Computed values

monoclinic ZrO<sub>2</sub> in P2<sub>1</sub>/c, Nb–vacancy complex (Nb<sub>Zr</sub>–V<sub>O</sub>), charge +2, spin 1/2, on the O site with 3 Zr at a mean 2.09 Å, about C1 symmetry, nucleus: Zr with 6 O at 2.04 to 2.24 Å, 3.57 Å from the atom with the most spin by DD-PBE0 on HSE06 geometries (remark: not checked against measurements) => quadrupole coupling eQVzz/h of ⁹¹Zr -49.2 MHz